PET-OMat-S (machine-learned potential) predicts that orthorhombic CrMnSi₂ [Pmn2₁, orthorhombic] (remark: without LO-TO splitting) has a highest Γ-point phonon frequency of 457 cm⁻¹.
revPBE gives orthorhombic BaAg₂SnS₄ [I222, orthorhombic] (+6.75% [100]/[010] shear strain) a m_h* (harmonic average over directions) of 0.514 mₑ, an energy difference ΔE with respect to the unstrained lattice of 5.678 meV atom⁻¹ and a shear stress of 0.935 GPa.